Computed values

rev-vdW-DF2 run on Mo(CH₂CHCHCH₂)(CH₂CHCCH₂) adsorbed on the Mo(110) surface precovered with 8.0 × 10^14 O atoms/cm², lateral cell area: 1.12 nm² (remark: this method missed its lab check on clean surfaces; the layer rearranges into a higher form than its reference, and a lower one may exist; it binds differently on the clean surface) finished: change in adsorption energy from the clean surface (positive if weaker) = 2.13 eV
r2SCAN+rVV10//rev-vdW-DF2 run on MoCl₄ on N(CH₃)₂-precovered (4.0 nm⁻²) Si-terminated tetragonal MoSi₂(112), lateral cell area: 1.24 nm² (remark: the same calculation in rev-vdW-DF2 missed its lab check on clean surfaces; the surface itself rearranges; a bond is so stretched that an adsorbate may be little more than its pieces; the layer rearranges into a higher form than its reference, and a lower one may exist; an adsorbed state may be short-lived; it may split as it lands) finished: change in adsorption energy from the clean surface (positive if weaker) = 2.27 eV
r2SCAN+rVV10//rev-vdW-DF2 run on TaF₅* on TaSi₂(101̄2) (Si-terminated) with 7.9 Cl per nm² pre-adsorbed, lateral cell area: 1.53 nm² (remark: the same calculation in rev-vdW-DF2 missed its lab check on clean surfaces; the surface itself rearranges; the layer rearranges into a lower form than its reference; may include a further rebuilding of the surface; it binds differently on the clean surface) finished: change in adsorption energy from the clean surface (positive if weaker) = 0.33 eV
rev-vdW-DF2 run on Ir(EtCp)(CO)2 adsorbed on Ir(111) precovered with 7.4 O per nm², lateral cell area: 1.61 nm² (remark: this method missed its lab check on clean surfaces; an adsorbate's ring lies on the surface, and has nearly left its metal) finished: change in adsorption energy from the clean surface (positive if weaker) = 1.62 eV
optB88-vdW//rev-vdW-DF2 run on Ru(chd)(CO)3 adsorbed on Ru(10-15) precovered with 5.9 NH per nm², 1.69 nm² cell, chd: 1,3-cyclohexadiene (remark: the same calculation in rev-vdW-DF2 missed its lab check on clean surfaces; the layer rearranges into a higher form than its reference, and a lower one may exist; an adsorbed state may be short-lived; it may split as it lands; the search may have missed a lower arrangement of the layer; it binds differently on the clean surface) finished: change in adsorption energy from the clean surface (positive if weaker) = 1.53 eV
r2SCAN+rVV10//rev-vdW-DF2 run on adsorbed Rh(CH₂CHCH₂)₃ on Rh(111) with preadsorbed CH₂CHCH₂ at 1.9 per nm², lateral cell area: 1.57 nm² (remark: the same calculation in rev-vdW-DF2 missed its lab check on clean surfaces; it may split as it lands; the slab's lower magnetic state isn't used) finished: change in adsorption energy from the clean surface (positive if weaker) = 0.29 eV
RPBE//rev-vdW-DF2 run on SiHI2 adsorbed on Si-terminated CoSi2(111) precovered with 2.7 Me-amd per nm², 1.49 nm² cell, Me-amd: N,N'-dimethylacetamidinate (remark: the same calculation in rev-vdW-DF2 missed its lab check on clean surfaces; the layer rearranges into a higher form than its reference, and a lower one may exist; an adsorbed state may be short-lived; the layer has a lower arrangement that the search missed; the clean surface's cell may differ in width) finished: change in adsorption energy from the clean surface (positive if weaker) = 1.02 eV
optB88-vdW//rev-vdW-DF2 run on atomic H adsorbed on Al-terminated θ-CuAl2(001) precovered with 2.2 hfac per nm², 1.83 nm² cell, hfac: hexafluoroacetylacetonate (remark: the same calculation in rev-vdW-DF2 missed its lab check on clean surfaces; the layer rearranges into a lower form than its reference; the search may have missed a lower arrangement of the layer; the clean surface's cell may differ in width) finished: change in adsorption energy from the clean surface (positive if weaker) = -0.04 eV
optB88-vdW//rev-vdW-DF2 run on SiH₃SiH₂* on NbSi₂(101̄2) (Si-terminated) with 9.1 Cl per nm² pre-adsorbed, lateral cell area: 1.53 nm² (remark: the same calculation in rev-vdW-DF2 missed its lab check on clean surfaces; the surface itself rearranges; the layer rearranges into a higher form than its reference, and a lower one may exist; an adsorbed state may be short-lived; the layer has a lower arrangement that the search missed; the search may have missed a lower arrangement of the layer; may include a further rebuilding of the surface; the clean surface was searched harder than the layer) finished: change in adsorption energy from the clean surface (positive if weaker) = 1.14 eV
optB88-vdW//rev-vdW-DF2 run on SiH3SiH2 adsorbed on Ni-terminated δ-Ni2Si(100) (axes b < a < c) precovered with 2.9 CH2CHCH2 per nm², 1.05 nm² cell (remark: the same calculation in rev-vdW-DF2 missed its lab check on clean surfaces; the layer rearranges into a higher form than its reference, and a lower one may exist; an adsorbate has partly split; a bond is so stretched that an adsorbate may be little more than its pieces) finished: change in adsorption energy from the clean surface (positive if weaker) = 1.07 eV